First-principles data

Calculations on a neutral As interstitial in GaAs (R-3m) (28-atom cell) with GGA-PBEsol yield a calculated HOMO-LUMO energy gap ΔEHL of 0.000 eV. With LDA, we obtain for HfSn3S8 (P2/m, no. 10) a calculated HOMO-LUMO energy gap ΔEHL of 0.000 eV.